[DFT-r2SCAN] copper dialuminide (I4/mcm), N_i–N_i defect pair, θ-phase supercell with 96 sites, d(N–N) = 4.94 Å, no host neighbors in common, N–Al CN = 4 for each N (remark: leaves out electrons at density maxima between the atoms): net Bader charge of nitrogen, the lower of its 2 different values = -2.42 e, q_Bader(N), higher of 2 distinct values = -2.41 e
[CCSD(T)//ωB97X-D3(BJ)] gas-phase diatomic ZrI dissociating to Zr + I (remark: not checked against measurements; includes a large, rough spin-orbit shift; a ground state's spin is unsure; an atom's spin-orbit lowering may be too small): energy required to break the bond at T = 0 K = 3.03 eV
[LAK on r2SCAN geometries] amorphous InGaZnO4 of low density (4.75 g/cm³), In atom (neighbours O at 2.11, 2.11, 2.12 and 2.13 Å; H at 1.89 Å; nearest metal Zn at 3.09 Å; 1.89 Å from the defect) at an O vacancy holding one H (charge 0; as H on metal; the missing O was bonded to 2 In and 1 Ga; nearest metals Ga at 1.7 Å, In at 1.9 Å, Ga at 3.3 Å, In at 3.4 Å and Zn at 3.7 Å) (remark: a learned potential made the glass; this form is never the stable one in HSE06): s-channel spin population in the atom's projector augmented-wave sphere = 0.003 electrons, p component of the local spin magnetization in the PAW sphere = 0.004 electrons, d contribution to the atomic spin moment inside the PAW sphere = 0.001 electrons
[r2SCAN molecular dynamics] (2×1)-reconstructed Si0.5Ge0.5(100) surface with one H bonded to each dimer atom and 1.6 HF per nm² added afterward, recoil ejection of SiF2 from the surface, kick along the outward normal to the group SiF2 as a whole, which has 1 Si-Si and 1 Si-Ge bonds to the surface and whose Si lies 1.45 Å below the highest atom, 1.22 nm² cell at 0 K, one trajectory after a recoil of 4.909 eV: largest slab-atom displacement at the moment the ejected SiF2 comes clear = 0.80 Å
[DFT-HSE06] sapphire (alumina), tungsten incorporated on the aluminum sublattice (W_Al): 0–0 transition energy for hole capture starting from charge state 0 = 4.27 eV, relaxation energy for hole capture in charge state 0 = 1.07 eV, avg. phonon energy (h⁺ capture at q = 0) = 95 meV, Huang–Rhys factor S (lower bound, hole capture, q = 0) = 11.2, classical activation barrier to radiationless hole capture at a centre of charge 0 = 2.39 eV, photoluminescence peak energy for radiative recombination of a valence-band hole with the defect in charge state 0 = 3.20 eV
[r2SCAN-D4//ωB97X-D3(BJ)] gas-phase reaction e + Bi(NH2)2 → NH2⁺ + Bi(NH2) + 2e (remark: not checked against measurements): reaction threshold energy from thermochemistry at 0 K = 12.94 eV
[DFT-r2SCAN] Sc,F-codoped monoclinic ZrO2 (P21/c) with Sc on 12.5% of cation sites and F on 6.25% of anion sites, fully relaxed, single Zr28Sc4O60F4 SQS: εr^S (static, mean) = 19.0, smallest principal static relative permittivity, strain-clamped = 16.2, intermediate principal static dielectric constant (strain-clamped) = 20.0, highest principal static k value at fixed strain = 20.6
[r2SCAN+rVV10] amorphous HfSiO4, reaction Hf-O + H2 → Hf-H + H-O of one molecule with one Hf-O bond, at one 2.1 Å bond picked for a low transition state, with the attacked Hf bonded to 5 O, and the leaving O to 3 Hf at angles of 97° and 108° to the bond, with the molecule beside it, before it reacts (remark: a learned potential made the glass): atoms-in-molecules (AIM) charge on the Hf undergoing attack = 2.61 e, Bader effective charge of the departing O atom = -1.28 e, net atomic charge of the molecule's attacking H from Bader analysis = -0.01 e, Bader effective charge of the H atom that undergoes transfer = 0.02 e
[DFT-r2SCAN] a-GaZnO (Ga:Zn = 5:1), Ga atom (bonded to 4 O; 2.60 Å from the defect) at interstitial H (charge +1; as a hydroxyl; nearest metals Ga at 2.4 Å, Ga at 2.6 Å, Ga at 2.6 Å, Ga at 2.8 Å and Ga at 3.4 Å) (remark: such values missed their lab check; a learned potential made the glass; includes a lasting rearrangement of the glass): C_Q (e²qQ/h) of ⁷¹Ga = 14.6 MHz, η (EFG) = 0.17
[DD-RSH-CAM] ordered Ga0.125Al0.875N (Cm), zirconium incorporated on the aluminum sublattice (Zr_Al), ordered-alloy cell, site 4b, N coordination number 4, mean interatomic distance to these N atoms 1.89 Å (remark: a charge may not be stable; a lower state may be missing; a further charge may be stable; this method missed its lab check): lowest stable charge state = -2 e
[HSE06 on r2SCAN geometries] amorphous In-Ga-Zn-O (In:Ga:Zn = 1:1:2), O atom (bonded to 1 In, 1 Ga and 1 Zn; 3.20 Å from the defect) at an O vacancy holding one H (charge +1; as H on metal; the missing O was bonded to 1 In, 1 Ga and 1 Zn; nearest metals Ga at 1.6 Å, In at 2.1 Å, Zn at 2.4 Å, Zn at 3.2 Å and Zn at 3.3 Å) (remark: such values missed their lab check; a learned potential made the glass): NQCC C_Q for ¹⁷O = 5.49 MHz
[r2SCAN+rVV10] O-deficient, Mn-doped monoclinic Hf0.5Zr0.5O2 (P21/c), 9.38% of cation sites holding Mn and 4.69% of O sites empty for charge neutrality, fully relaxed, single Zr15Hf14Mn3O61 SQS (remark: not checked against measurements): ΔE vs. Pca2_1 = -29.6 meV per formula unit
[rev-vdW-DF2//r2SCAN+rVV10] MgF2(110), reaction Mg(acac)* + F* + Hacac(g) → Mg(acac)2* + HF(g) at a top Mg atom (originally bonded to 5 F), 1.58 nm² cell (remark: not checked against measurements; a state may be metastable): ligand-uptake reaction energy = 0.30 eV
[LAK on r2SCAN geometries] amorphous In-Ga-Zn-O (In:Ga:Zn = 3:1:2), O vacancy (charge +1; the missing O was bonded to 1 In, 1 Ga and 2 Zn; nearest metals Zn at 2.1 Å, Zn at 2.1 Å, In at 2.5 Å, Ga at 2.9 Å and Ga at 3.2 Å) (remark: not checked against measurements; a learned potential made the glass; it may ionize in a larger cell; this form is never the stable one in HSE06): rms EPR linewidth ΔB_rms (whole pattern, In, Ga and H hyperfine structure) = 34.1 mT, overall ESR hyperfine broadening from In, Ga and H nuclei (standard deviation σ, single dominant nucleus excluded) = 29.1 mT, fractional spin participation ratio in a supercell of approximately 170 atoms = 0.080
[r2SCAN-D4//ωB97X-D3(BJ)] intermediate species in the vapor-phase ligand exchange of In(CH3)3 with AlI3 producing In(CH3)2I and Al(CH3)I2, singlet, containing both reactant and product bonds, off the reaction pathway (remark: not checked against measurements): H(298 K) − ΣH(free reactants, 298 K) = -121.1 kJ mol⁻¹
[PBE0-D3(BJ)/SMD//B3LYP-D4 with no outer waters and a literature proton hydration energy] the aqueous equilibrium C6H16NO3⁺ ⇌ C6H15NO3 + H⁺, ligand, in any protonation state: triethanolamine (remark: the same calculation in ωB97M-V/SMD missed its lab check; the method's mean absolute error on like measurements is 3.8 log units): ionisation constant pKa at 25 °C = 11.0
[optB88-vdW//rev-vdW-DF2] Al(CH3)2ClF(a) → Al(CH3)ClF(a) + CH3(a), RhAl(110), Al/Rh termination (remark: this method puts whole depositions too far uphill): energy of reaction with all species adsorbed separately = -0.31 eV
[scalar-relativistic LDA] Na + Pd system (two neutral atoms in free space), most stable electronic state found, E = 0 for the dissociated atoms (remark: not checked against measurements): interaction energy at a separation of 0.2 Å = 9313.3 eV, interaction energy at a separation of 0.25 Å = 5717.3 eV, interaction energy at a separation of 0.3 Å = 3734.0 eV, interaction energy at a separation of 0.35 Å = 2579.0 eV, interaction energy at a separation of 0.4 Å = 1854.5 eV, interaction energy at a separation of 0.45 Å = 1346.1 eV
[DFT-r2SCAN] BiSnK2 (Pbcm), r2SCAN cell and atomic positions, with b > a > c (remark: without dispersion, so weakly bound layers or chains may lie too far apart): average carrier speed at the Fermi level = 7.92 ×10⁵ m/s
[DFT-r2SCAN] molybdenum (Im-3m), substrate-free layer, 1.12 nm thick, parallel to the (110) plane, 5 atomic planes, ordered array of 7.1 H adatoms per nm² on the upper surface, at 300 K, current flow in the [1-1-1] direction (remark: not checked against measurements): Sharvin conductance per unit width with EF shifted by -0.2 eV = 15.3 G₀/nm, Sharvin conductance per unit width with EF shifted by -0.1 eV = 15.8 G₀/nm, Sharvin conductance per unit width with EF shifted by +0.1 eV = 17.9 G₀/nm, Sharvin conductance per unit width with EF shifted by +0.2 eV = 19.5 G₀/nm
[r2SCAN+rVV10] tetragonal (P42/nmc) HfO2 with In on 6.25% of the cation sites and Ta on 6.25% of the cation sites, stress-free, one quasi-random Hf28In2Ta2O64 cell (remark: the tetragonal cell is distorted, and is tetragonal only on average): mass density = 10.325 g/cm^3, effective frequency of the polar phonons = 178 cm^-1
[rev-vdW-DF2] SiCl2CH2CHCH2–NiSi(010) adsorption system (nickel/silicon surface termination, Miller indices in the b < a < c setting): shortest C-Si distance (adsorbate C, surface Si) = 1.94 Å, shortest Si(adsorbate)–Si(surface) bond length = 2.33 Å, shortest Cl-Ni distance (adsorbate Cl, surface Ni) = 2.50 Å, r(C–C) within the adsorbate = 1.54 Å, C–Si bond distance in the adsorbate = 1.88 Å, r_max(Si–Cl), adsorbate-internal bonds = 2.15 Å
[ωB97M-V//r2SCAN+rVV10] chlorine-covered germanium (110) surface, reaction GeH4(g) + Cl* → GeH3* + HCl(g) (exchange with a surface group; the two bonds swap partners) at a surface Ge atom, 1.36 nm² slab cell (remark: not checked against measurements; a state may be no true minimum; includes the strain of a crowded layer): barrier for the back reaction of the adsorbed products = 0.44 eV
[optB86b-vdW] stack of two antiparallel HfSe2 monolayers slipping from the AbC AcB to the AbC BaC stacking sequence, under -4% biaxial strain, stacking listed bottom to top, anions in uppercase (remark: the same calculation in r2SCAN+rVV10 missed its lab check; rough, as the gap is nearly or fully closed; sensitive to the choice of valence shells): domain wall (DW) width (shear type, Frenkel-Kontorova estimate) = 4.45 nm